Calculations on Al$_{3}$As$_{2}$Sb (space group P3m1, #156) (+0.5% biaxial strain in the (0001) plane) with DFT-r2SCAN yield a strain perpendicular to the (0001) plane of -0.212 %.
With DFT-PBEsol, we obtain for β-Ge3N4 (space group P63/m) (+0.75% biaxial strain in the (0001) plane) a strain perpendicular to the (0001) plane of -0.333 %.
Calculations on InSbSeTe2 (space group R3m) (-4.5% biaxial strain in the (0001) plane) with PBE+D3(BJ) yield a strain perpendicular to the (0001) plane of 4.719 %.
Calculations on TaPbS2 (space group P63/mmc) (-0.8% biaxial strain in the (0001) plane) with DFT-PBE yield a strain perpendicular to the (0001) plane of 0.296 %.
With DFT-PBEsol, we obtain for TaGe2 (space group P6222) (+2.25% biaxial strain in the (0001) plane) a strain perpendicular to the (0001) plane of -0.744 %.
Calculations on NbWS$_{2}$Se$_{2}$ (space group P3m1, #156) (+2% biaxial strain in the (0001) plane) with PBE+D3(BJ) yield a strain perpendicular to the (0001) plane of -0.578 %.
Calculations on wurtzite silicon carbide (+0.5% biaxial strain in the (0001) plane) with DFT-PBE yield a strain perpendicular to the (0001) plane of -0.092 %.
With PBE+D3(BJ), we obtain for WNb$_{3}$S$_{8}$ (space group P-6m2, #187) (-1% biaxial strain in the (0001) plane) a strain perpendicular to the (0001) plane of 0.267 %.